r²SCAN predicts that Ti5La4Te3O24(01-1) surface [P1, no. 1] (remark: may be polar) has a surface energy of 0.84 J/m².
r²SCAN predicts that Hf2ZrO [Cmmm] has a bulk modulus of 146 GPa.
r²SCAN predicts that the (011) surface of PbLa3O6 [C2/c] (remark: perhaps lowered by a distortion) has a surface energy of 0.66 J/m².
HSE gives Nb2Ca4O9 [P21/c, no. 14] an electronic permittivity of 3.93, a lowest optical vibration at Γ of 77 cm⁻¹ and a highest vibration at Γ, with the longitudinal shift of 821 cm⁻¹.
r2SCAN, Reuss's bound at 300 K gives FeCo7 [Fm-3m] a Reuss bulk modulus at 300 K by r2SCAN of 196.2 GPa.
vdW-DF-cx predicts that InSbTe4 [C2/m, no. 12] has a formation energy of -0.10 eV per atom.
r2SCANh predicts that Ti2Al5NaO12 [Pbam, no. 55] has a formation energy of -3.26 eV per atom.
r2SCAN, from the Fermi surface gives Al3Ac [P63/mmc, no. 194] a mean plasma frequency of 3.52 eV.
r2SCAN+rVV10 predicts that Zr3SiO8 [I-42m, no. 121] has a shear modulus of 46 GPa and a Young's modulus of 129 GPa.
HSE gives VMg4O5 [R-3m, no. 166] (temperature: 300) a share of the heat-carrying phonons' scattering that is by four-phonon collisions at 300 K by the Boltzmann equation in HSE06 of 11.2 % and a free path beyond which half of the heat is carried at 300 K by the Boltzmann equation in HSE06 of 22.0 nm.
PBEsol, harmonic gives In2Zn2O5 [R3m, no. 160] a lowest optical phonon at Γ (negative if imaginary) by PBEsol of 59 cm⁻¹, a highest phonon at Γ without the LO shift by PBEsol of 679 cm⁻¹, a lowest phonon among the waves that double the cell (negative if imaginary) by PBEsol of -74 cm⁻¹, a most imaginary phonon (negative, or 0 if there is none) by PBEsol of -74 cm⁻¹ and a top of the phonon spectrum by PBEsol of 722 cm⁻¹.
Meep, on r2SCAN with the gap of HSE06 predicts that two-layer pseudowollastonite (calcium metasilicate) [C2/c, no. 15] has a wire-grid extinction ratio at 193 nm of 0.0 dB and a wire-grid transmittance at 193 nm of 96 %.